Computed values

When K replacing Si (K_Si) in 4H-silicon carbide (4H polytype, quasi-cubic Si site, q = +1, spin moment 2 μ_B, without phonon-carrier scattering, isotropic average) is calculated with PBEsol (partly with r2SCAN force constants) + T-matrix and Boltzmann transport (remark: the same calculation in r2SCAN missed its lab check on dopants that give free carriers; the defect's scattering is probably a little low; leaves out scattering by the defect's spin or reorientation; rough, as it's largely extrapolated to long waves; from a small supercell, whose images affect the defect strongly), the lattice thermal conductivity at 300 K (1e21 defects/cm³) is 37.9 W/(m K). We ran PBEsol (partly with r2SCAN force constants) + T-matrix and Boltzmann transport on Al in an interstitial position (Al_i) in beta-gallium oxide (defects of charge +3 at 1×10²⁰ cm⁻³, no scattering by free electrons or holes, mean over crystal directions) (remark: the same calculation in r2SCAN missed its lab check on dopants that give free carriers; the defect's scattering is probably a little low) and found that its lattice thermal conductivity at 300 K (free paths limited by boundaries to 20 nm) is 4.26 W/(m K), its lattice thermal conductivity at 300 K (free paths limited by boundaries to 100 nm) is 6.18 W/(m K) and its lattice thermal conductivity at 300 K (free paths limited by boundaries to 1000 nm) is 9.12 W/(m K). When a substitutional Ir atom (Ir_Ge) in diamond-cubic germanium (space group Fd-3m) (q = -1, defect density 1×10²⁰ cm⁻³, without phonon-carrier scattering) is calculated with HSE06 (partly with r2SCAN force constants) + T-matrix and Boltzmann transport (remark: the same calculation in r2SCAN missed its lab check on dopants that give free carriers; rough, as its electronic state depends on the k-points; rough, as an atom is too loosely held to be harmonic; the force constants are rough), the lattice thermal conductivity at 300 K (with only the defect's mass change) is 43.8 W/(m K) and the lattice thermal conductivity at 300 K (with only the defect's force-constant change) is 22.1 W/(m K). When As replacing O (As_O) in monoclinic zirconia (3-fold O site, q = +5, relaxed to an off-site As_i–V_O-like geometry, no phonon–carrier scattering, defect density 1e20 cm⁻³, isotropic average) is calculated with PBEsol (partly with r2SCAN force constants) + T-matrix and Boltzmann transport (remark: the same calculation in r2SCAN missed its lab check on dopants that give free carriers; the defect's scattering is probably a little low; the host's anharmonic force constants fit less well than usual), the lattice thermal conductivity at 300 K (with only the defect's force-constant change) is 7.01 W/(m K).